First-principles data

- YPd₄Au₃ (Pmma, orthorhombic): HSE06 density of states within about 0.4 eV of the Fermi energy 0.240 states/eV per atom
- As2Se3 (C2/m), Na substituting for As (6-fold site), 1 in 12: MACE-MPA-0 (machine-learned potential) (remark: doubtful: it includes the strain energy of another functional's geometry) substitution energy E_sub -1.11 eV